Calculated properties

Formula, Case, Functional, Remark, Result
superlattice of alternating (100) layers of anatase TiO2 and HfO2, "2 and 2 cation planes in turn, stress-free, space group Pmna, the ideal anatase cell's axes, single domain at 0 K and fixed strain", r²SCAN+rVV10 with PBEsol's Born charges and ε∞, this method missed its lab check; functionals give different space groups, isotropic average of the static dielectric tensor 47.6; static k value (out of plane) 24.1; static relative permittivity along the a axis 24.1; static κ along the b axis 98.0; static dielectric constant along c 20.7
polar Pca2₁ phase of ZrO2 with 3.12 cat.% V and N on 1.56% of anion sites, "0 GPa, Zr31VO63N quasirandom supercell, single configuration", LDA, -, "mean static k value at fixed strain 26.7; low-frequency dielectric constant along [100], the long axis, at constant strain 22.4; static dielectric constant along b at fixed strain 28.6; clamped static relative permittivity along the polar axis c 29.0"
anatase TiO2 co-doped with 3 Sb and 1 Li on Ti sites per 16 formula units, "lowest-energy configuration in the search, zero-stress geometry, symmetry C2, a ≤ b along the parent anatase axes, single-domain crystal at constant strain, 0 K", GGA-PBEsol, the same calculation in r2SCAN+rVV10 missed its lab check, isotropic average of the static dielectric tensor 34.5; static relative permittivity along the a axis 41.2; static κ along the b axis 41.2; static dielectric constant along c 20.9
Pr-doped monoclinic Hf0.5Zr0.5O2 (P21/c) with Pr on 18.8% of cation sites and charge-compensating vacancies on 4.69% of O sites, "0 GPa, Hf13Zr13Pr6O61 quasirandom supercell, single configuration", HSE, the monoclinic phase is strongly distorted, "mean static k value at fixed strain 19.7; smallest eigenvalue of the static εr tensor at zero strain change 16.8; median principal value of the static relative permittivity tensor, constant strain 19.6; highest principal static relative permittivity at constant strain 22.6"